| Crystal | Symmetry | Functional | Result |
|---|---|---|---|
| La$_3$Ir$_5$Al$_6$ | Pmmn | r2SCAN meta-GGA | La 5d partial density of states at the Fermi level per eV per La atom 0.55; La 4f partial density of states at the Fermi level per eV per La atom 0.076; Ir 5d partial density of states at the Fermi level per eV per Ir atom 0.35; Al 3p partial density of states at the Fermi level per eV per Al atom 0.37 |
| SrMgRhGe$_2$ | I$\bar{4}$m2 | r2SCAN meta-GGA | imaginary part of the interband dielectric function at 0.5 eV 54; imaginary part of the interband dielectric function at 0.75 eV 35; imaginary part of the interband dielectric function at 1 eV 16; imaginary part of the interband dielectric function at 1.25 eV 11; imaginary part of the interband dielectric function at 1.5 eV 9.1; imaginary part of the interband dielectric function at 2 eV 9.6 |
| CsMn$_2$V$_2$O$_7$Cl | Pma2 | r²SCAN+U | Cs 5p PDOS per atom integrated over occupied states 6.0; barycentre of the filled part of the Cs 5p band referenced to the valence band edge E$_v$ -7.44 eV; Mn 3d PDOS per atom integrated over occupied states 5.1; barycentre of the filled part of the Mn 3d band referenced to the valence band edge E$_v$ -2.72 eV; V 3d PDOS per atom integrated over occupied states 2.9; barycentre of the filled part of the V 3d band referenced to the valence band edge E$_v$ -4.53 eV |
| RbMnBrCl2 | R-3m | r²SCAN+U+rVV10 | E$_f$ -1.79 eV/atom |